crystal  space group  case  functional  remark  result
the gas-phase ligand exchange SiBr4 + SiH3N(CH3)2 → SiBr3N(CH3)2 + SiH3Br  -  -  ωB97X-D3(BJ)  -  S(products) − S(reactants) at 298 K and 1 bar 10.8 J/(mol K); ZPE correction to ΔH_rxn 1.3 kJ mol⁻¹
gas-phase reaction AuCl(SMe2) → AuCl + Me2S  -  -  ωB97M(2)//PBE0-D3(BJ)  this method missed its lab check  bond dissociation enthalpy (BDE) at 298 K 217.2 kJ mol⁻¹
the gas-phase dissociative ionization e⁻ + CoMe(CO)2 → CoMe(CO) + CO⁺ + 2 e⁻  -  -  ωB97M-V//ωB97X-D3(BJ)  not checked against measurements  thermochemical reaction threshold ΔE(0 K) 14.96 eV
Ga in place of one W atom 3.1 Å below the W(100) surface  -  -  BEEF-vdW on rescaled rev-vdW-DF2 geometries  the same calculation in rev-vdW-DF2 missed its lab check on pure metals  substitutional impurity formation energy (μ_Ga set by gaseous GaH₃ minus 3/2 H₂, μ_W by bulk solid W) -0.62 eV; ΔE_seg (this site minus the equivalent site at 4.6 Å depth) -0.41 eV
aqueous [Mn(C₃H₄N₂)(H₂O)₅]²⁺ ion  -  octahedral, sextet, ligand bound by 1 ring N, protonated at ring N; ligand, in any protonation state: imidazole  B3LYP-D4/C-PCM with no outer waters  -  Mn–N(ring) bond length 2.171 Å; shortest Mn–OH2 bond length 2.231 Å; longest Mn–O(H2O) bond 2.242 Å
fifth transition state in the aqueous cleavage of the Si-N bond of Si(NHSiH3)2F-NHSiH3 (a cluster model of silicon nitride) by water (helped by H3PO4)  -  3 further explicit waters, etchant at 1 mol/L, associative path; at this point: H transfer  B3LYP-D4/C-PCM  -  distance between the central Si and the leaving N 1.963 Å; imag. freq. (abs. value) 462 cm⁻¹
surface reaction AlH(CH₃)₂(a) → AlH(CH₃)(a) + CH₃(a) over Al-terminated TiAl(110) (γ phase)  -  -  r2SCAN+rVV10//rev-vdW-DF2  the same calculation in rev-vdW-DF2 missed its lab check; only an estimate, as no saddle converged; the slab's lower magnetic state isn't used  activation energy (Ea) relative to the adsorbed reactant state 0.34 eV; Ea,app (from the gas-phase reactant) -1.47 eV
V_O in amorphous In-Ga-Zn-O (In:Ga:Zn = 5:1:6 at. ratio)  -  162-atom supercell, sample 2  r²SCAN  a learned potential made the glass; not checked against measurements; corrected for the glass's own relaxation  minimax barrier for long-range diffusion starting at the lowest-energy site, charge state +2 1.39 eV
AlN(101̄0) with every surface Al capped by one NH₂ and every surface N by one H  -  reaction N-AlEt2* + H → N-AlEt(CH2CH2)* + H2 (hydrogen abstraction by a radical; following N-H* + AlEt3 → N-AlEt2* + C2H6; the grafted Al is bonded to one N and one NH2 of the surface), 0.93 nm² supercell  r2SCAN+rVV10  -  H-H distance at the transition state (a bond that the reaction forms) 1.04 Å; TS bond length of the scissile C-H bond 1.25 Å; lower bound on the imaginary barrier frequency ω‡ 866 cm⁻¹
amorphous Ga-Zn oxide (Ga:Zn = 5:1)  -  O atom (bonded to 3 Ga; 2.81 Å from the defect) at an O vacancy holding one H (charge +1; as H on metal; the missing O was bonded to 3 Ga; nearest metals Ga at 1.8 Å, Ga at 2.0 Å, Ga at 2.0 Å, Zn at 3.2 Å and Ga at 3.4 Å)  r²SCAN  not checked against measurements; a learned potential made the glass; includes a lasting rearrangement of the glass; without the cell's charged background, about 0.2 eV higher per unit of positive charge; with the core hole its sign may differ  initial-state chemical shift of the O 1s binding energy from its mean in the defect-free film 0.18 eV; O 1s binding energy shift without final-state effects, relative to the same atom in the absence of the defect 0.39 eV
gaseous Hf(CF3)Cl3  -  name: trichloro(trifluoromethyl)hafnium  ωB97M-V without VV10//ωB97X-D3(BJ)  -  dipole moment 2.14 D
amorphous In-Ga-Zn-O (In:Ga:Zn = 3:2:1)  -  O atom (bonded to 2 In and 1 Ga at 1.84 to 2.28 Å), non-defective cell, melt-quench realization 1  r²SCAN  such values missed their lab check; a learned potential made the glass  NQCC C_Q for ¹⁷O 5.20 MHz; electric field gradient asymmetry parameter 0.63
conversion of [MoO₂(H₂PO₄)(OH)(H₂O)₂] to [MoO₂(H₂PO₄)₂(H₂O)₂] in water with uptake of H₃PO₄ and release of H₂O  -  ligand, in any protonation state: phosphate  ωB97M-V/C-PCM//B3LYP-D4 with no outer waters  not checked against measurements, and ωB97M-V/SMD's mean absolute error on binding constants is 8.1 log units  base-10 logarithm of the equilibrium constant at 25 °C 0.6
nickel (110) surface, bare before adsorption, with 11.8 × 10¹⁴ H atoms/cm² adsorbed  -  0.68 nm² surface cell  r2SCAN+rVV10  its electronic state is in doubt  Bader charge state (average net charge) of newly added H attached to 3 Ni -0.30 e; average H–Ni bond length of added H bonded to 3 Ni 1.683 Å
dissociation of adsorbed CH₃C(CH₃)CH₃ into adsorbed CH₃C(CH₂)CH₃ and H on Ru(101̄5)  -  -  harmonic transition-state theory on RPBE//rev-vdW-DF2  -  log10 k_fwd (s⁻¹) at 200 °C 13.0; log10 k_fwd (s⁻¹) at 300 °C 13.1; log10 k_fwd (s⁻¹) at 400 °C 13.1; common logarithm of the rate constant of the back reaction in s⁻¹ per site, at 300 °C and unit coverages 5.7
amorphous In-Zn oxide (In:Zn = 5:1)  -  O atom (bonded to 3 In; 3.15 Å from the defect) at an O vacancy (charge 0; the missing O was bonded to 4 In; nearest metals In at 2.1 Å, In at 2.2 Å, In at 2.6 Å, In at 2.7 Å and Zn at 3.3 Å)  HSE06 on r2SCAN geometries  such values missed their lab check; a learned potential made the glass; the structure isn't a minimum in HSE06  NQCC C_Q for ¹⁷O 6.57 MHz
Al3V  I4/mmm  0.2 at.% excess V, D022 structure  r2SCAN + transition-state theory with r2SCAN vibrations  this method missed its lab check on diffusion in compounds; a lower path may exist  local Arrhenius slope −kB ∂ln D/∂(1/T) at 300 °C for net-transport, non-tracer D of Al within the basal plane 2.41 eV; log10 D of Al (D in cm²/s, net transport, not tracer) at 100 °C, perpendicular to the c axis -34.6; log10 D of Al (D in cm²/s, net transport, not tracer) at 300 °C, perpendicular to the c axis -23.2; log10 D of Al (D in cm²/s, net transport, not tracer) at 400 °C, perpendicular to the c axis -20.1; D0,⟂c(Al), net-transport diffusion coefficient, not tracer 0.01 cm²/s; activation volume for net-transport (non-tracer) diffusion of Al in the basal plane 0.85 atomic volumes
C₂H₄* dissociation to CH₂CH* + H* on CH/Ir(111) with 7.8 CH species/nm²  -  surface cell area 1.03 nm²  harmonic transition-state theory on rev-vdW-DF2  this method missed its lab check on clean surfaces' barriers  log10 k_fwd (s⁻¹) at 200 °C 8.5; log10 k_fwd (s⁻¹) at 300 °C 9.2; log10 k_fwd (s⁻¹) at 400 °C 9.8; common logarithm of the rate constant of the back reaction in s⁻¹ per site, at 300 °C and unit coverages 8.7
γ-InSe  R3m  fluorine substituting for selenium, at the 3a Wyckoff position, CN = 3 (In), d_avg = 2.65 Å, Δμi = 0 for all exchanged species, referenced to the pure elements  rev-vdW-DF2 with HSE06 band edges  not checked against measurements  defect formation energy with EF halfway between the VBM and CBM -1.51 eV; stable charge state q at midgap EF 1 e
amorphous In-Ga-Zn oxide (In:Ga:Zn = 1:1:4)  -  Zn atom (bonded to 5 O; 3.84 Å from the defect) at an O vacancy (charge +2; the missing O was bonded to 1 Ga and 3 Zn; nearest metals Zn at 1.8 Å, Zn at 2.3 Å, Zn at 2.3 Å, Ga at 2.3 Å and Ga at 3.2 Å)  r²SCAN  not checked against measurements; a learned potential made the glass; includes a lasting rearrangement of the glass; without the cell's charged background, about 0.2 eV higher per unit of positive charge; with the core hole its sign may differ  initial-state chemical shift of the Zn 1s binding energy from its mean in the defect-free film -0.37 eV; Zn 1s binding energy shift without final-state effects, relative to the same atom in the absence of the defect -0.54 eV
product complex of the gas-phase protolysis CoCp(CO)2 + HCl → CoCl(CO)2 + CpH  -  singlet state  ωB97X-D3(BJ)  -  ΔS(298 K, 1 bar) relative to separated reactants -155.8 J/(mol K); Σq_Hirshfeld (atoms of reactant 1) 0.29 e
otherwise H-terminated Si(001)-(2×1)  -  reaction SiHCl3(g) → SiHCl2* + Cl* (dissociative adsorption) at the two atoms of one dimer (bare Si and bare Si), 2.36 nm² surface cell  r2SCAN+rVV10  this method missed its lab check on barriers  activation barrier from the adsorbed state 0.18 eV; relative energy of the transition state (zero = separated reactants) -0.18 eV; reverse barrier 2.24 eV; ΔE‡_overall, largest rise from any state to a subsequent one 0.18 eV
formation of the loosely bound complex CF₂ClCFCl⁻ and a free F atom by DEA to CF₂ClCF₂Cl in the gas phase  -  parent molecule: 1,2-dichlorotetrafluoroethane  ωB97M-V//ωB97X-D3(BJ)  not checked against measurements  thermochemical reaction threshold ΔE(0 K) 2.39 eV
a-InGaZnO₄ (cooling rate 270 K/ps)  -  O atom (bonded to 2 In and 1 Ga; 3.66 Å from the defect) at an O vacancy (charge 0; the missing O was bonded to 2 In and 1 Ga; nearest metals In at 1.7 Å, In at 1.8 Å, Ga at 2.4 Å, Ga at 3.5 Å and In at 3.7 Å)  r²SCAN  not checked against measurements; a learned potential made the glass; includes a lasting rearrangement of the glass; with the core hole its sign may differ  initial-state chemical shift of the O 1s binding energy from its mean in the defect-free film -0.13 eV; O 1s binding energy shift without final-state effects, relative to the same atom in the absence of the defect -0.02 eV
aqueous-phase scission of the Si-C linkage by HF in the Si(CH₃)₂(OH)-CH₃ cluster representing a low-κ SiCOH dielectric  -  microsolvated by 3 additional H2O, c(etchant) = 1 mol/L, dissociative path  PBE0-D3(BJ)/SMD//B3LYP-D4  this method missed its lab check  ΔG(separated reactants → reactant complex) at 25 °C 17.1 kJ mol⁻¹; Gibbs energy of the first transition state relative to the separated reactants (Si-C breaks and H transfer, 25 °C) 152.9 kJ/mol; ΔG(separated reactants → intermediate) for bond cleavage without replacement at 25 °C 116.5 kJ mol⁻¹; G(TS2) − ΣG(isolated reactants) for the Si–F bond-forming step at 25 °C 144.6 kJ mol⁻¹; Gibbs energy ΔG of the post-reactive complex relative to the reactants at infinite separation (25 °C) -92.7 kJ mol⁻¹
amorphous In-Ga oxide (In:Ga = 3:1)  -  Ga atom (bonded to 5 O; 2.86 Å from the defect) at interstitial H (charge +1; as a hydroxyl; nearest metals In at 2.8 Å, Ga at 2.9 Å, In at 2.9 Å, In at 3.1 Å and In at 3.1 Å)  r²SCAN  such values missed their lab check; a learned potential made the glass; includes a lasting rearrangement of the glass  C_Q (e²qQ/h) of ⁷¹Ga 7.4 MHz; electric field gradient asymmetry parameter 0.60
wurtzite GaN alloyed with Zn and Sn at 8.33% and 8.33% of the cation sites, respectively  -  unstressed, disorder represented by a single Ga₄₀Zn₄Sn₄N₄₈ quasirandom cell  PBEsol  not checked against measurements  electromechanical coupling factor kt² 2.0 %
free-standing monolayer 1H-MoS₂ with three empty S columns encircling one ring and one adsorbed Ir atom  -  -  rev-vdW-DF2 on r2SCAN+rVV10 geometries  the same calculation in r2SCAN+rVV10 missed its lab check  adsorption energy at the most stable site, relative to the isolated atom (positive = bound) 7.34 eV; most favourable site energy, adatom on the perfect sheet taken as zero -3.88 eV
the aqueous equilibrium [Co(C3H2O4)(H2O)4] + C3H2O4²⁻ ⇌ [Co(C3H2O4)2(H2O)2]²⁻ + 2 H2O  -  ligand, in any protonation state: malonate  ωB97M-V/SMD//B3LYP-D4 with 12 explicit outer waters  this method missed its lab check; the method's mean absolute error on like measurements is 1.8 log units  log10 of the stability constant at 25 °C 3.8; ΔG° of reaction at 25 °C -21.6 kJ mol⁻¹
thermal ALD of NbSi₂ on Si-terminated NbSi₂(101̄2) using Nb(CH₃)₃Cl₂ and then Si₃H₈  -  doses: 10 Pa for 2 s then 100 Pa for 10 s, with 5 s purges  a mean-field microkinetic model on optB88-vdW//rev-vdW-DF2 (worse than guessing on published processes)  this model missed its lab check; the model has no sink for the precursor's carbon, so any that stays limits growth; some by-products' volatility is assumed; saturation is unsure, as dense layers rebuild the surface; no growth of NbSi2, with solid SiC favoured; that may be false, as this functional puts deposition too far uphill; not yet steady  net growth per cycle (GPC) of Nb at 100 °C 0.014 atoms/nm²; net growth per cycle (GPC) of Si at 100 °C 0.028 atoms/nm²
4H-SiC(0001) with one Si–OH bond at every outermost Si atom  -  band of the antisymmetric deformation of CH3 bonded to Si (6 modes per cell) at the reacting site after the step O-H* + SiMe3(NMe2) → O-SiMe3* + HNMe2, cell area 1.0 nm²  PBEsol  not checked against measurements; an idealized termination; the product may have lower forms; rough, from few k-points  IR intensity per cell summed over both in-plane directions 11 km/mol
β-Si₃N₄  -  phosphorus substituting for silicon, charge -2, spin 1/2, about C1 symmetry, nucleus: N with 2 Si at 1.64 Å, 2.45 Å from the atom with the most spin  HSE06  this charge is never the stable one  PAW-sphere p spin population of the atom 0.058 electrons